{"formula": "platinum nickel silicide (PtNiSi₂)", "sg": "Pmn2₁, No. 31", "case": "(010) facet, 16.2 Å thick layer", "xc": "GGA-PBEsol", "remark": "doubtful: it includes the strain energy of another functional's geometry", "surface energy σ [J/m²]": 2.07}
{"formula": "PtAu intermetallic", "sg": "R-3m, No. 166", "case": "(10-10) facet, 5.8 Å thick layer", "xc": "EAM (force field)", "surface energy σ [J/m²]": 0.85}
{"formula": "Ga₄AlAs₄Sb", "sg": "Cm, No. 8", "case": "(010) facet, 6.1 Å thick layer", "xc": "MACE-MPA-0 (machine-learned potential)", "surface energy σ [J/m²]": 0.54}
{"formula": "ZnO", "sg": "F-43m", "case": "(110) surface, 11.3 Å film", "xc": "r2SCAN meta-GGA", "surface energy σ [J/m²]": 1.16}